DFT results

Within r2SCAN meta-GGA, a dilute Pt impurity in epsilon-Cu3Sn (space group Pmmn) (remark: it replaces Cu; with a chemical potential of 0.0 eV for the replaced atom) is found to have a dissolution energy from the elemental solute of -0.82 eV.